| formula | symmetry | theory | remark | formation energy referenced to the Cc phases of Al2Te3 and Al2S3 [meV per atom] |
|---|---|---|---|---|
| Al2TeS2 | Cc | r²SCAN+D3(BJ) | doubtful: it includes the strain energy of another functional's geometry | 48.76 |